{"compound": "CsO3 (cesium oxide)", "space_group": "No. 14", "method": "DFT-HSE06", "formation energy per atom [eV/atom]": -0.56}
{"compound": "Sc3N2S", "space_group": "P63/mmc", "method": "r2SCAN+rVV10", "formation energy per atom [eV/atom]": -2.21}
{"compound": "Pa3Sb (protactinium antimonide)", "space_group": "No. 221", "method": "DFT-r2SCAN", "formation energy per atom [eV/atom]": -0.39}
{"compound": "defect chalcopyrite In2ZnTe4", "method": "r2SCAN+rVV10", "formation energy per atom [eV/atom]": -0.47}
{"compound": "Ba", "space_group": "Im-3m", "method": "DFT-HSE06", "formation energy per atom [eV/atom]": 0.00}
{"compound": "Sc3NbO", "space_group": "Pm-3m", "method": "DFT-r2SCAN", "formation energy per atom [eV/atom]": -1.16}
{"compound": "Cd4SiSe6", "space_group": "Cc", "method": "r2SCAN+rVV10", "formation energy per atom [eV/atom]": -0.68}
{"compound": "ZnIn2SnO6 (zinc indium tin oxide)", "space_group": "No. 73", "method": "DFT-r2SCAN", "formation energy per atom [eV/atom]": -1.78}
{"compound": "HfTe3 (hafnium telluride)", "space_group": "No. 11", "method": "optB86b-vdW", "formation energy per atom [eV/atom]": -0.63}
{"compound": "Cd4Te3Se", "space_group": "Pmm2", "method": "r2SCAN+rVV10", "formation energy per atom [eV/atom]": -0.56}
{"compound": "Ce6NbO12 (cerium niobium oxide)", "space_group": "No. 148", "method": "DFT-r2SCAN", "formation energy per atom [eV/atom]": -3.64}
{"compound": "MgGa2SnN4 (magnesium gallium tin nitride)", "space_group": "No. 7", "method": "DFT-r2SCAN", "formation energy per atom [eV/atom]": -0.56}
{"compound": "HgGa4As4Se", "space_group": "R3m", "method": "DFT-r2SCAN", "formation energy per atom [eV/atom]": -0.41}
{"compound": "alpha-Ge3N4", "method": "DFT-r2SCAN", "formation energy per atom [eV/atom]": -0.14, "measured": "Ge3N4 (phase not stated): formation enthalpy -15.7 kcal/mol (298 K)"}
{"compound": "Er4CdS7 (erbium cadmium sulfide)", "space_group": "No. 8", "method": "r2SCAN+rVV10", "formation energy per atom [eV/atom]": -2.13}
{"compound": "RbScF4 (rubidium scandium fluoride)", "space_group": "No. 63", "method": "r2SCAN+rVV10", "formation energy per atom [eV/atom]": -3.93}
{"compound": "LiSn4Se5 (lithium tin selenide)", "space_group": "No. 87", "method": "r2SCAN+rVV10", "formation energy per atom [eV/atom]": -0.59}
{"compound": "La7Nb3W4O30 (lanthanum niobium tungsten oxide)", "space_group": "No. 2", "method": "DFT-HSE06", "formation energy per atom [eV/atom]": -3.01}
{"compound": "BaSr3O4 (barium strontium oxide)", "space_group": "No. 221", "method": "DFT-HSE06", "formation energy per atom [eV/atom]": -2.67}
{"compound": "Ag2CuTaTe4 (silver copper tantalum telluride)", "space_group": "No. 111", "method": "DFT-r2SCAN", "formation energy per atom [eV/atom]": -0.30}
{"compound": "Co4Zn", "space_group": "I4/m", "method": "DFT-r2SCAN", "formation energy per atom [eV/atom]": 0.04}
{"compound": "GdFe4Ga8", "space_group": "I4/mmm", "method": "DFT-r2SCAN", "formation energy per atom [eV/atom]": -0.24}
{"compound": "AgMg2AlTe4 (silver magnesium aluminum telluride)", "space_group": "No. 121", "method": "DFT-HSE06", "formation energy per atom [eV/atom]": -0.77}
{"compound": "TlSeS2", "space_group": "No. 1", "method": "r2SCAN+rVV10", "formation energy per atom [eV/atom]": -0.11}